[DFT (r2SCAN)] InGaZnO4 in the amorphous state, In atom (bonded to 6 O; 3.86 Å from the defect) at interstitial H (charge -1; as H on metal; nearest metals In at 1.8 Å, In at 1.9 Å, Ga at 3.1 Å, Ga at 3.2 Å and Zn at 3.4 Å) (remark: such values missed their lab check, which had only other elements; a learned potential made the glass; usually not the lowest form at this charge; includes a lasting rearrangement of the glass): quadrupole coupling constant C_Q of ¹¹⁵In = 164 MHz, quadrupolar asymmetry = 0.83